Calculations on HfGeSi (space group Cmcm, No. 63) (compare: mixture) with PBE against the same mixture yield a PBE energy relative to the mixture of competing phases of 28 meV/atom.

Calculations on Co2CrO6 (space group C2/m, No. 12) (compare: mixture) with PBE against the same mixture yield a PBE energy relative to the mixture of competing phases of -18 meV/atom.

Calculations on Sr2Pd2GeP (space group P-6m2, No. 187) (compare: mixture) with PBE against the same mixture yield a PBE energy relative to the mixture of competing phases of 36 meV/atom.

With PBE against the same mixture, we obtain for CaBeGe (space group P4/nmm, No. 129) (compare: mixture) a PBE energy relative to the mixture of competing phases of 73 meV/atom.

With PBE against the same mixture, we obtain for ordered CaMg0.5Cd0.5 (space group P4/mmm, No. 123) (compare: mixture) a PBE energy relative to the mixture of competing phases of 12 meV/atom.